{"formula": "Mg4ZrN4", "sg": "P-43m", "case": "+0.5% biaxial strain in the (001) plane", "xc": "PET-OMAD-S (machine-learned potential)", "energy relative to the unstrained cell [meV/atom]": 0.535, "mean in-plane stress, positive in tension [GPa]": 1.295}
{"formula": "HCrO2", "sg": "I4/m, no. 87", "xc": "r2SCAN+rVV10", "net moment [μB/atom]": 0.75}
{"formula": "GaAlN2", "sg": "P3m1, no. 156", "xc": "PBE+D3", "remark": "without LO-TO splitting", "top optical phonon [cm-1]": 701}
{"formula": "In2Ga4ScAlSe12", "sg": "P1, no. 1", "xc": "DFT (PBEsol)", "density [g/cm³]": 5.395, "mean distance to the nearest neighbour [Å]": 2.499, "lattice constant a [Å]": 7.786, "lattice constant b [Å]": 8.465, "lattice constant c [Å]": 8.491, "mean distance from the Se site to its first shell of neighbours [Å]": 2.587}
{"formula": "Hf2NbVO8", "sg": "Cmm2, no. 35", "xc": "DFT (PBEsol)", "longest distance from O to its first shell of neighbours [Å]": 2.111}
{"formula": "tetragonal perovskite lead titanium oxide", "case": "+3% uniaxial strain along [110]", "xc": "DFT (PBE)", "mean transverse strain [%]": -1.731}
{"formula": "α-vanadia", "case": "-3.6% biaxial strain in the (001) plane", "xc": "DFT (PBEsol)", "hole mass (harmonic mean over directions) [m_e]": 3.260, "energy relative to the unstrained cell [meV/atom]": 25.09, "mean in-plane stress, positive in tension [GPa]": -8.781}
{"formula": "BeZnS2", "sg": "P3m1, no. 156", "case": "+1.5% biaxial strain in the (0001) plane", "xc": "HSE06@PBE", "computed smallest direct gap [eV]": 4.263}
{"formula": "Ga2Al4PAs5", "sg": "P3m1, no. 156", "xc": "HSE06@PBE", "computed smallest direct gap [eV]": 1.804}
{"formula": "FeNiB2", "sg": "I-4m2, no. 119", "xc": "PET-OMat-S (machine-learned potential)", "energy of formation [eV/atom]": -0.31}
{"formula": "B4N3P", "sg": "P-6m2, no. 187", "xc": "DFT (r2SCAN)", "remark": "doubtful: the gap is so narrow that the bands may be crossed or inverted", "computed smallest direct gap [eV]": 0.142}
{"formula": "W2MoO9", "sg": "Cmmm", "case": "+3% biaxial strain in the (010) plane, other dimensions held", "xc": "DFT (PBEsol)", "mean in-plane stress, positive in tension [GPa]": 13.12}